Computed values

| Formula | Space group | Case | Functional | Remark | Result |
|---|---|---|---|---|---|
| La-Y compound LaY | R3m | (11-20) face, film thickness 5.5 Å | DFT-PBE | - | avg. NN distance rNN 3.481 Å; extent of the slab's atomic coordinates along the surface normal 3.747 Å; minimum nearest-neighbour distance 3.395 Å |
| ZnGePAs | R3m | (11-20) surface, 7.8 Å film | DFT-PBEsol | - | avg. NN distance rNN 2.312 Å; extent of the slab's atomic coordinates along the surface normal 6.549 Å; minimum nearest-neighbour distance 2.214 Å |
| ZnO (zinc oxide) | - | slab model of the (10-10) surface, ca. 11 Å thick, outermost zinc exchanged for cadmium | DFT-PBE | - | avg. NN distance rNN 1.997 Å; height difference Δz between the highest and lowest atoms 9.770 Å; separation between a replacement atom and the closest atom in the rest of the thin film 2.097 Å |
| Ga3PAs2 (010) | Imm2 | film thickness 18.0 Å | DFT-PBE | - | avg. NN distance rNN 2.416 Å; extent of the slab's atomic coordinates along the surface normal 16.51 Å; minimum nearest-neighbour distance 2.357 Å |
| TaNbSe8 | P422 | (100) surface, 17.7 Å film | DFT-PBEsol | - | avg. NN distance rNN 2.570 Å; extent of the slab's atomic coordinates along the surface normal 15.59 Å; minimum nearest-neighbour distance 2.501 Å |
| BaSr2O3 | P-3m1 | (10-10) surface, 6.4 Å film | DFT-PBEsol | - | avg. NN distance rNN 2.329 Å; extent of the slab's atomic coordinates along the surface normal 5.120 Å; minimum nearest-neighbour distance 2.284 Å |
| rock-salt MgSe | Fm-3m | (001) surface, 16.3 Å film | DFT-r2SCAN | - | avg. NN distance rNN 2.689 Å; extent of the slab's atomic coordinates along the surface normal 13.86 Å; minimum nearest-neighbour distance 2.613 Å |
| monoclinic Cr3Se4 (001) | - | film thickness 17.2 Å | DFT-PBE | - | avg. NN distance rNN 2.493 Å; extent of the slab's atomic coordinates along the surface normal 16.32 Å; minimum nearest-neighbour distance 2.361 Å |
| GeSe2 (100) | Fdd2 | film thickness 6.9 Å | DFT-PBE | - | avg. NN distance rNN 2.353 Å; extent of the slab's atomic coordinates along the surface normal 6.163 Å; minimum nearest-neighbour distance 2.288 Å |
| ZrSi2 | Cmcm | (001) surface, 7.4 Å film | DFT-PBE | - | avg. NN distance rNN 2.526 Å; extent of the slab's atomic coordinates along the surface normal 5.748 Å; minimum nearest-neighbour distance 2.390 Å |
| Ge4SiC3 (11-20) | P3m1 | film thickness 5.0 Å | DFT-PBE | - | avg. NN distance rNN 1.906 Å; extent of the slab's atomic coordinates along the surface normal 4.760 Å; minimum nearest-neighbour distance 1.325 Å |
| orthorhombic MnP | Pnma | (100) surface, 10.4 Å film | DFT-PBE | - | avg. NN distance rNN 2.288 Å; extent of the slab's atomic coordinates along the surface normal 9.851 Å; minimum nearest-neighbour distance 2.276 Å |
| pyrite FeS2 (001) | Pa-3 | film thickness 7.9 Å | DFT (LDA) | doubtful | avg. NN distance rNN 2.133 Å; extent of the slab's atomic coordinates along the surface normal 6.456 Å; minimum nearest-neighbour distance 2.092 Å |
| MoReSe4 (molybdenum rhenium selenide) | Cm | two-dimensional structure, 2-layer-thick film | PBE+D3(BJ) | - | avg. NN distance rNN 2.514 Å; height difference Δz between the highest and lowest atoms 9.985 Å; average interlayer distance d 6.409 Å |
| RuOCl2 | Immm | two-dimensional structure, 2-layer-thick film | PBE+D3(BJ) | - | avg. NN distance rNN 2.113 Å; height difference Δz between the highest and lowest atoms 8.933 Å; average interlayer distance d 5.700 Å |
| ferroelectric NaNO2 (110) | - | film thickness 15.2 Å | DFT-r2SCAN | - | avg. NN distance rNN 1.549 Å; extent of the slab's atomic coordinates along the surface normal 12.72 Å; minimum nearest-neighbour distance 1.257 Å |
| IrNiSi2 (iridium nickel silicide) | Pmn21 | (100) face, film thickness 12.2 Å | DFT-PBE | - | avg. NN distance rNN 2.332 Å; extent of the slab's atomic coordinates along the surface normal 10.27 Å; minimum nearest-neighbour distance 2.257 Å |
| Zr-Ga compound Zr3Ga2 | P4/mbm | (100) face, film thickness 3.6 Å | DFT-PBEsol | - | avg. NN distance rNN 2.770 Å; extent of the slab's atomic coordinates along the surface normal 2.143 Å; minimum nearest-neighbour distance 2.653 Å |
| Cd3SSe2 | I-4m2 | (100) surface, 4.3 Å film | DFT-r2SCAN | - | avg. NN distance rNN 2.526 Å; extent of the slab's atomic coordinates along the surface normal 3.210 Å; minimum nearest-neighbour distance 2.460 Å |
| Ni | Fm-3m | (111) surface, 8.0 Å film | DFT-PBEsol | - | avg. NN distance rNN 2.431 Å; extent of the slab's atomic coordinates along the surface normal 5.949 Å; minimum nearest-neighbour distance 2.431 Å |
| rhombohedral Sb2Se3 | R-3m | sheet, 2 layers | PBE+D3(BJ) | - | avg. NN distance rNN 2.834 Å; height difference Δz between the highest and lowest atoms 16.28 Å; average interlayer distance d 9.403 Å |
| CuAlNCl (11-20) | P3m1 | film thickness 6.5 Å | DFT-PBE | - | avg. NN distance rNN 1.958 Å; extent of the slab's atomic coordinates along the surface normal 6.388 Å; minimum nearest-neighbour distance 1.777 Å |
| CrMoCN (11-20) | P3m1 | film thickness 8.4 Å | DFT-PBE | doubtful | avg. NN distance rNN 1.988 Å; extent of the slab's atomic coordinates along the surface normal 6.946 Å; minimum nearest-neighbour distance 1.861 Å |
| WMoTe4 | Pmn21 | sheet, 1 layer | r²SCAN+D3(BJ) | - | avg. NN distance rNN 2.738 Å; height difference Δz between the highest and lowest atoms 4.131 Å; a-axis lattice constant 3.476 Å; lattice constant b 6.297 Å |
| AgCuClBr (11-20) | P3m1 | film thickness 7.9 Å | DFT-PBEsol | - | avg. NN distance rNN 2.355 Å; extent of the slab's atomic coordinates along the surface normal 6.451 Å; minimum nearest-neighbour distance 2.250 Å |
| PbSi4C4Sn | R3m | two-dimensional structure, 2-layer-thick film | rev-vdW-DF2 | - | avg. NN distance rNN 2.029 Å; height difference Δz between the highest and lowest atoms 29.96 Å; average interlayer distance d 16.75 Å |
| ZnIn2 | I4/mcm | (101) surface, 4.2 Å film | DFT-PBEsol | - | avg. NN distance rNN 2.769 Å; extent of the slab's atomic coordinates along the surface normal 3.041 Å; minimum nearest-neighbour distance 2.620 Å |
| β-Sn | I41/amd | (110) surface, 8.4 Å film | DFT-PBE | - | avg. NN distance rNN 3.013 Å; extent of the slab's atomic coordinates along the surface normal 6.321 Å; minimum nearest-neighbour distance 3.013 Å |
| Ni-Cu compound NiCu | - | slab model of the (11-20) surface, around 7 Å thick, {110} surface in the parent cubic setting, substitutional Ag on the outermost Cu sites | DFT-PBEsol | - | avg. NN distance rNN 2.413 Å; height difference Δz between the highest and lowest atoms 6.777 Å; separation between a replacement atom and the closest atom in the rest of the thin film 2.526 Å |
| MoGeSi (100) | Pmn21 | film thickness 3.4 Å | DFT-PBE | - | avg. NN distance rNN 2.460 Å; extent of the slab's atomic coordinates along the surface normal 2.038 Å; minimum nearest-neighbour distance 2.401 Å |
| anatase-type ZrO2 | I41/amd | (100) surface, 8.1 Å film | DFT-PBE | - | avg. NN distance rNN 2.009 Å; extent of the slab's atomic coordinates along the surface normal 6.294 Å; minimum nearest-neighbour distance 1.957 Å |
| LaPdGa3 | I-4m2 | (100) surface, 6.3 Å film | DFT (LDA) | - | avg. NN distance rNN 2.604 Å; extent of the slab's atomic coordinates along the surface normal 4.873 Å; minimum nearest-neighbour distance 2.408 Å |